Simulation summary

* CaPm₂Al₂O₇ (I4/mmm, no. 139): DFT-r2SCAN (remark: 4f moments left out) net spin moment 0.00 μB/atom
* LaBN₂ (I4/mcm, no. 140): r2SCAN+rVV10 net spin moment 0.00 μB/atom
* CsAuO₂ (Im3̄m, no. 229): DFT-r2SCAN atomic volume 20.5 Å³ per atom
* GdBi₂O₄I (P4/mmm, no. 123): DFT-r2SCAN shear modulus 40 GPa, elastic modulus (E) 101 GPa